Calculated properties

| Crystal | System | Method | Remark | Vertical CTL from q = 0 to q = -1 with respect to the GaAs VBM [eV] | Franck-Condon relaxation energy in charge state -1 after the vertical transition from 0 [eV] | 1D configuration coordinate offset ΔQ, charge states 0/-1 [amu^½ Å] |
|---|---|---|---|---|---|---|
| interstitial H near the interface of Al2O3 on As-terminated GaAs(001) | 2.4 Å into the GaAs from interface 2, the lower As-terminated (001) face of GaAs against Al2O3, bonded to 1 As at charge +1, bonded to 1 Ga at charge -1 | HSE06 | one site in one model; a metastable level; its depth differs with its charge; this method missed its lab check; includes rebonding | 1.35 | 1.32 | 8.6 |